1. an N dangling bond (backed by three Ga) near the interface of SiO2 on GaN(1-100), 1.0 Å into the GaN from interface 1: HISS (remark: one site in one model; shallow levels aren't counted) lowest-energy charge state with the Fermi level at the GaN valence band edge 0.00 e, lowest-energy charge state with the Fermi level at the GaN CBM -1 e